When Cl3CsIIn2Tl (P1) (ordered P1 structure with 45% unlike-atom pairs) is calculated with DFT-r2SCAN, the electron effective mass is 0.93 m_e.
We ran LDA+U on Be2S3TeZn2 (Cm) (remark: doubtful) and found that its electron effective mass is 0.41 m_e.
We ran DFT-PBEsol on Hg2Mg3Se5 (I-4m2) (+1.5% biaxial strain parallel to (001)) and found that its electron effective mass is 0.09 m_e.
We ran r2SCAN+rVV10 on Cs2MnCl4 (I4/mmm) (remark: not the ground state) and found that its electron effective mass is 1.26 m_e.
When RaAgSCl (P4/nmm) is calculated with DFT (LDA), the electron effective mass is 0.22 m_e.
When AgCdLiSe4Si (I-4) is calculated with DFT-HSE06, the electron effective mass is 0.20 m_e.
When Cs2Cu2HfSe4 (C222) is calculated with r2SCAN+rVV10, the electron effective mass is 0.53 m_e.
We ran TASK on B2O6PtSr (R-3) (-1.2% biaxial strain parallel to (0001)) and found that its electron effective mass is 2.35 m_e.
When ZnSnSSe (P63mc) (-0.5% biaxial strain in the (0001) plane) is calculated with rev-vdW-DF2, the electron effective mass is 0.43 m_e.
We ran r2SCAN+rVV10 on MgSn2Br6 (C2/m) and found that its electron effective mass is 0.50 m_e.
When CdCu4S4Se4Si2Zn (P1) (uniaxially strained by -0.5% along [010]) is calculated with DFT-PBEsol, the electron effective mass is 0.13 m_e.
We ran HSE06+D3(BJ) on Ga2Mg2O2Se3 (P-3m1) and found that its electron effective mass is 0.22 m_e.
We ran DFT-HSE06 on germanium disulphide (I-42d) and found that its electron effective mass is 0.74 m_e.
We ran r2SCAN+D4 on C7H4F2Se (P2_1/m) (at a pressure of 0.5 GPa) and found that its electron effective mass is 1.43 m_e.
When cotunnite (lead dichloride) (Pnma) is calculated with DFT (LDA), the electron effective mass is 0.93 m_e.
We ran DFT-r2SCAN on CsKOsO4 (I-4) and found that its electron effective mass is 3.71 m_e.
We ran DFT (LDA) on BaBi2O4 (R-3m) and found that its electron effective mass is 2.10 m_e.
When GeHfIrMn (F-43m) is calculated with HISS, the electron effective mass is 0.56 m_e.
When HKO3S (P-1) (in the KHSeO3 lattice) is calculated with DFT-PBEsol, the electron effective mass is 1.43 m_e.
We ran DFT-PBEsol on O8P2Zn3 (P-1) (uniaxially strained by -2.25% along [010]) and found that its electron effective mass is 0.42 m_e.
When CH7N7O4 (Pc) (at a pressure of 2 GPa) is calculated with r2SCAN+D3(BJ), the electron effective mass is 4.38 m_e.
When triclinic bismuth orthoniobate (-1% biaxial strain parallel to (010)) is calculated with DFT-PBEsol, the electron effective mass is 0.94 m_e.
When KAuCl4 (P21/c) is calculated with WC, the electron effective mass is 0.91 m_e.
We ran DFT-PBEsol on Al2As6GaIn3 (C222) and found that its electron effective mass is 0.03 m_e.
We ran DFT-HSE06 on Br2FeI2Li (C2) (remark: doubtful) and found that its electron effective mass is 7.55 m_e.
We ran DFT-PBEsol on Mg2SSe3Zn2 (P3m1) and found that its electron effective mass is 0.14 m_e.
When NiAs-type MgTe (P63/mmc) (+4.5% biaxial strain in the (0001) plane, other dimensions held) is calculated with DFT-r2SCAN, the electron effective mass is 0.29 m_e.
We ran MS1 on As4BGa2In (P-4m2) and found that its electron effective mass is 0.06 m_e.
When C18H10F3NO6S4 (P-1) is calculated with rVV10, the electron effective mass is 7.11 m_e.
We ran DFT-r2SCAN on PbSe6Zn5 (P3m1) (in the PbZn5S6 lattice) and found that its electron effective mass is 0.69 m_e.
When O8SSeTe2 (Cm) (uniaxially strained by +1% along [010]) is calculated with GLLB-SC, the electron effective mass is 0.61 m_e.
We ran r2SCAN+rVV10 on LiLuRhSb (F-43m) and found that its electron effective mass is 0.33 m_e.